DFT results

formula & space group & case & functional & remark & result \\
\hline
cubic hafnium mononitride & Fm-3m, No. 225 & V_N–P complex, P adjacent to 6 Hf & RPBE on rescaled r2SCAN geometries & not checked against measurements; the small cell strains the interstitial, raising its energy & Eb of interstitial P to the vacancy (no ZPE, Eb > 0 for attraction) 5.41 eV; P–vacancy binding energy (relative to interstitial P, positive for attraction, with r2SCAN ZPE correction) 5.41 eV \\
TaN & P-6m2 & P trapped at a vacancy of N, P next to 6 Ta and 8 N & PBEsol on rescaled r2SCAN geometries & not checked against measurements; the small cell strains the interstitial, raising its energy & Eb of interstitial P to the vacancy (no ZPE, Eb > 0 for attraction) 8.92 eV; P–vacancy binding energy (relative to interstitial P, positive for attraction, with r2SCAN ZPE correction) 8.91 eV \\
Ti2N & P42/mnm & P trapped at a vacancy of N, P next to 6 Ti & r²SCAN & not checked against measurements; the lowest interstitial has a host atom off its site, which may take a high barrier to reach; in the undisturbed crystal it would dissolve less, bind to vacancies more strongly and perhaps move faster & Eb of interstitial P to the vacancy (no ZPE, Eb > 0 for attraction) 1.94 eV; Eb of interstitial P to the vacancy (with ZPE, Eb > 0 for attraction) 1.94 eV \\